DFT results

CuBr(110) (F4̄3m)/GaAs(110) (F4̄3m) interface | r2SCAN+rVV10 with HSE06 band edges | valence band offset ΔEv (positive if lower in GaAs) -0.602 eV | conduction band offset ΔEc (positive if lower in GaAs) 0.279 eV [expt.: the interface of GaAs with CuBr: valence band offset = 0.85 eV (GaAs's edge is the higher, photoemission), conduction band offset = 0.74 eV (in size, photoemission)]